We ran PBEsol ΔSCF on r²SCAN geometries on interstitial H in wurtzite BeO [P63mc] (charge +1, atom: Be with 4 O at 1.59 to 1.72 Å and 3 Be at 2.16 Å, 1.8 Å from the defect) (remark: such values missed their lab check, which had only other elements) and found that its Be 1s core-level shift relative to the perfect crystal is 1.10 eV.